DFT results

r2SCAN gives NbSiP in P4/nmm (on the lattice of NbSiAs) a C33 of 294.2 GPa, a C44 of 41.94 GPa, a Poisson's ratio (Hill) of 0.251, a speed of sound (longitudinal, polycrystalline) of 6.694 km/s, an aggregate shear-wave velocity V_S of 3.859 km/s and a Θ_D (elastic) of 504.5 K. PBE+U predicts that Cu2ScGaO4 in P-3m1 has a C33 of 380.1 GPa, a C44 of 20.69 GPa, a Poisson's ratio (Hill) of 0.346, a speed of sound (longitudinal, polycrystalline) of 6.181 km/s, an aggregate shear-wave velocity V_S of 3.002 km/s and a Θ_D (elastic) of 434.9 K. PBEsol gives Pb3SeTe2 in P-6m2 a C33 of 83.65 GPa and a C44 of 31.42 GPa. PBE predicts that Li2TaSbO6 in P4/m has a C33 of 445.5 GPa and a C44 of 71.04 GPa. PBEsol predicts that Ta2Ga3 in P4/m has a C33 of 198.9 GPa and a C44 of 91.82 GPa. PBEsol gives InGa2P3 in P3m1 a C33 of 158.1 GPa, a C44 of 38.51 GPa, a Poisson's ratio (Hill) of 0.261, an empirically predicted hardness H_V of 6.577 GPa, a speed of sound (longitudinal, polycrystalline) of 5.526 km/s and an aggregate shear-wave velocity V_S of 3.144 km/s. PBEsol predicts that Na2TaNbO6 in R3 has a C33 of 95.39 GPa, a C44 of 27.56 GPa, a Poisson's ratio (Hill) of 0.291, a speed of sound (longitudinal, polycrystalline) of 5.079 km/s, an aggregate shear-wave velocity V_S of 2.756 km/s and a Θ_D (elastic) of 390.9 K. r²SCAN+SOC predicts that Sc2GaAlN4 in P4/mmm has a C33 of 377.3 GPa, a C44 of 187.6 GPa, a Poisson's ratio (Hill) of 0.201, a speed of sound (longitudinal, polycrystalline) of 9.453 km/s, an aggregate shear-wave velocity V_S of 5.781 km/s and a Θ_D (elastic) of 872.8 K. PBEsol gives Mg2HgSTe2 in P3m1 a C33 of 68.28 GPa, a C44 of 10.25 GPa, a Poisson's ratio (Hill) of 0.357, a speed of sound (longitudinal, polycrystalline) of 3.466 km/s, an aggregate shear-wave velocity V_S of 1.636 km/s and a Θ_D (elastic) of 176.3 K. PBEsol gives ordered In0.75Sc0.25N in R3m a C33 of 234.3 GPa, a C44 of 40.43 GPa, a Poisson's ratio (Hill) of 0.341, a speed of sound (longitudinal, polycrystalline) of 5.788 km/s, an aggregate shear-wave velocity V_S of 2.844 km/s and a Θ_D (elastic) of 384.4 K. r2SCAN predicts that Cd3S2Te in P3m1 has a C33 of 85.43 GPa, a C44 of 12.83 GPa, a Poisson's ratio (Hill) of 0.362, a speed of sound (longitudinal, polycrystalline) of 3.760 km/s, an aggregate shear-wave velocity V_S of 1.750 km/s and a Θ_D (elastic) of 192.5 K. LDA predicts that ordered Sn0.5Si0.5C in R3m has a C33 of 406.4 GPa and a C44 of 105.2 GPa. r2SCAN gives wurtzite aluminium nitride a C33 of 391.4 GPa and a C44 of 124.3 GPa. As measured, it has a C33 of 384.3 GPa (wurtzite) and a C44 of 124.6 GPa (single crystal, ultrasonic pulse-echo). PBE+U predicts that otavite (cadmium(II) carbonate) has a C33 of 96.42 GPa, a C44 of 34.58 GPa, a Poisson's ratio (Hill) of 0.346, a speed of sound (longitudinal, polycrystalline) of 5.501 km/s, an aggregate shear-wave velocity V_S of 2.672 km/s and a Θ_D (elastic) of 391.3 K. PBE gives 2H-carborundum in P63mc a C33 of 533.3 GPa, a C44 of 151.6 GPa, a Poisson's ratio (Hill) of 0.163, an empirically predicted hardness H_V of 27.95 GPa, a speed of sound (longitudinal, polycrystalline) of 12.04 km/s and an aggregate shear-wave velocity V_S of 7.641 km/s. In the lab, SiC (6H, P63mc) shows a Poisson's ratio of 0.17. In the lab, SiC (phase not stated) shows a Vickers hardness of 2600 kgf/mm², a longitudinal speed of sound of 11.99 km/s (ceramic, armour-grade tile, density 3.152 g/cm3, ultrasonic) and a transverse speed of sound of 7.27 km/s. r2SCAN gives wurtzite CdSe in P63mc a C33 of 82.31 GPa, a C44 of 12.85 GPa, a Poisson's ratio (Hill) of 0.369, a speed of sound (longitudinal, polycrystalline) of 3.615 km/s, an aggregate shear-wave velocity V_S of 1.645 km/s and a Θ_D (elastic) of 179.8 K. In the lab, CdSe (P63mc) shows a C33 of 83.6 GPa (hexagonal, single crystal, constant electric field), a C44 of 13.17 GPa (single crystal, 298 K), a Poisson's ratio of 0.37, a longitudinal speed of sound of 3.57 km/s (single crystal, low temperature, resonant Brillouin scattering), a transverse speed of sound of 1.54 km/s (single crystal, 300 K, piezoelectrically active shear mode) and a Debye temperature of 180 K. PBE gives SrPdO2 in P4/mmm (using the BaPdO2 cell parameters) a C33 of 86.60 GPa, a C44 of 17.10 GPa, a Poisson's ratio (Hill) of 0.282, a speed of sound (longitudinal, polycrystalline) of 4.359 km/s, an aggregate shear-wave velocity V_S of 2.402 km/s and a Θ_D (elastic) of 311.4 K. PBEsol gives InAl2P3 in I-4m2 (using the InAl2As3 cell parameters) a C33 of 83.19 GPa, a C44 of 47.04 GPa, a Poisson's ratio (Hill) of 0.181, a speed of sound (longitudinal, polycrystalline) of 5.782 km/s, an aggregate shear-wave velocity V_S of 3.608 km/s and a Θ_D (elastic) of 407.2 K. PBE gives 4H-elemental silicon a C33 of 199.7 GPa, a C44 of 54.81 GPa, a Poisson's ratio (Hill) of 0.205, an empirically predicted hardness H_V of 9.770 GPa, a speed of sound (longitudinal, polycrystalline) of 8.729 km/s and an aggregate shear-wave velocity V_S of 5.318 km/s. Experimentally, Si (Fd-3m) has a Poisson's ratio of 0.28 (298 K), a Vickers hardness of 11.7 GPa (175 g load), a longitudinal speed of sound of 8600 m/s and a transverse speed of sound of 5.33 km/s. LDA predicts that ordered Ge0.75Si0.25 in P-4m2 has a C33 of 133.0 GPa, a C44 of 67.16 GPa, a Poisson's ratio (Hill) of 0.220, an empirically predicted hardness H_V of 8.283 GPa, a speed of sound (longitudinal, polycrystalline) of 5.686 km/s and an aggregate shear-wave velocity V_S of 3.406 km/s. PBEsol gives ordered ZnSe0.5Te0.5 in P-4m2 a C33 of 76.65 GPa, a C44 of 34.42 GPa, a Poisson's ratio (Hill) of 0.303, a speed of sound (longitudinal, polycrystalline) of 4.040 km/s, an aggregate shear-wave velocity V_S of 2.147 km/s and a Θ_D (elastic) of 243.8 K. PBEsol predicts that ordered Ge0.25Si0.75 in P-4m2 has a C33 of 145.9 GPa, a C44 of 71.58 GPa, a Poisson's ratio (Hill) of 0.224, an empirically predicted hardness H_V of 8.954 GPa, a speed of sound (longitudinal, polycrystalline) of 7.267 km/s and an aggregate shear-wave velocity V_S of 4.335 km/s. PBE+D3 gives K4HI3 in P4/mmm a C33 of 31.74 GPa and a C44 of 3.29 GPa. PBE gives ordered Mg0.5Hg0.5Se in P-4m2 (using the CdHgSe2 cell parameters) a C33 of 45.78 GPa, a C44 of 20.87 GPa, a Poisson's ratio (Hill) of 0.304, a speed of sound (longitudinal, polycrystalline) of 3.230 km/s, an aggregate shear-wave velocity V_S of 1.715 km/s and a Θ_D (elastic) of 182.9 K. PBE gives Mg2TiSiO6 in R3 a C33 of 282.0 GPa, a C44 of 79.85 GPa, a Poisson's ratio (Hill) of 0.268, a speed of sound (longitudinal, polycrystalline) of 8.942 km/s, an aggregate shear-wave velocity V_S of 5.032 km/s and a Θ_D (elastic) of 780.1 K. PBEsol gives tantalum monophosphide in P-6m2 a C33 of 447.9 GPa, a C44 of 215.5 GPa, a Poisson's ratio (Hill) of 0.243, a speed of sound (longitudinal, polycrystalline) of 5.899 km/s, an aggregate shear-wave velocity V_S of 3.436 km/s and a Θ_D (elastic) of 455.1 K. LDA gives Cd2HgF6 in P-3m1 a C33 of 170.4 GPa, a C44 of 42.26 GPa, a Poisson's ratio (Hill) of 0.384, a speed of sound (longitudinal, polycrystalline) of 4.770 km/s, an aggregate shear-wave velocity V_S of 2.069 km/s and a Θ_D (elastic) of 297.3 K. PBEsol predicts that zinc metagermanate ilmenite has a C33 of 262.4 GPa and a C44 of 25.80 GPa. PBEsol predicts that Sr2TiNbO6 in P4/mmm has a C33 of 358.8 GPa and a C44 of 86.45 GPa. PBE gives wurtzite magnesium telluride in P63mc a C33 of 57.24 GPa, a C44 of 11.21 GPa, a Poisson's ratio (Hill) of 0.341, a speed of sound (longitudinal, polycrystalline) of 3.736 km/s, an aggregate shear-wave velocity V_S of 1.835 km/s and a Θ_D (elastic) of 187.6 K. PBE+D4 predicts that α-magnesium dihydride has a C33 of 128.8 GPa, a C44 of 37.75 GPa, a Poisson's ratio (Hill) of 0.198, a speed of sound (longitudinal, polycrystalline) of 8.026 km/s, an aggregate shear-wave velocity V_S of 4.927 km/s and a Θ_D (elastic) of 751.7 K. r2SCAN gives AlBNSb in P3m1 a C33 of 268.7 GPa, a C44 of 20.99 GPa and a Poisson's ratio (Hill) of 0.308.